otherwise clean Si(001)-2×1, reaction GeH2* → GeH* + H* (decomposition of an adsorbed fragment; the group's H moves to a surface Si atom that is two bonds from its site) bridging the two atoms of one dimer (Si and Si), 2.36 nm² cell by r2SCAN+rVV10 (remark: this method missed its lab check on barriers; the path was followed in a higher electronic state) => barrier height 0.79 eV, backward reaction barrier 1.17 eV
α-cristobalite SiO2(101) with 4.9 single silanols per nm², etch step (*O)3Si(NH2) + H2O(g) → (*O)3Si(OH) + NH3(g) (H2O replacing NH2), 1.63 nm² cell by HSE06-D3(BJ)//r2SCAN+rVV10 (remark: r2SCAN+rVV10 missed its lab check on barriers) => barrier height ΔE‡ above the adsorbed pre-reaction complex 1.54 eV, saddle-point energy relative to the separated-reactant asymptote 0.81 eV, ΔE‡_rev (adsorbed products → TS) 1.37 eV